First-principles data

With r2SCAN ΔSCF on r2SCAN+rVV10 geometries, we obtain for a surface Al atom (bonded to 3 O, and to Cl of the adsorbate; 0.3 Å above the adsorbate-free surface's top heavy atom) beside intact adsorbed WOCl4 on pristine (0001) facet of α-phase Al2O3 (at a coverage of 0.73/nm²) (remark: its lab check passed, but had no case like this; partly dissociated, with a bond stretched by over 18%; at best metastable, as a reacted form is lower; a bond of the surface opens) an Al 2p3/2 relative binding energy (substrate line set to zero) of 0.17 eV, an Al 2p3/2 core-level shift excluding final-state screening, relative to the same line of the substrate of -0.02 eV and a final-state term of ΔEB(Al 2p3/2) relative to the substrate peak of 0.19 eV.